Formula & Space group & Case & measured & Functional & Result \\
\hline
manganese(II) pyroarsenate & P-31m & - & - & r2SCAN meta-GGA & calculated band gap 1.6 eV \\
TiFe4P12 & Im-3 & - & - & r2SCAN meta-GGA & calculated band gap 0.0 eV \\
NaBO2 & P21/c & - & NaBO2 (hexagonal, R-3c): density = 2.464 g/cm³ & r²SCAN+rVV10 & density 2.71 g/cm³; energy above competing phases 38 meV/atom; cohesive energy 5.71 eV/atom \\
Na3Ba2Os2O12 & Pmm2 & - & - & r2SCAN meta-GGA & magnetic moment 0.0 μB per atom \\
ScAsO3 & R-3 & - & - & r²SCAN+rVV10 & formation energy -2.6 eV per atom \\
NaAu3S2 & Ibam & - & - & r²SCAN+rVV10 & formation energy -0.4 eV per atom \\
B20 ruthenium monosilicide & - & - & RuSi (phase not stated): formation enthalpy = -67 kJ/mol, or -0.347 eV/atom (298 K) & r²SCAN+rVV10 & formation energy -0.7 eV per atom \\
CsAu4Ge & Cmcm & NM calculation & - & r2SCAN meta-GGA & formation energy -0.1 eV per atom \\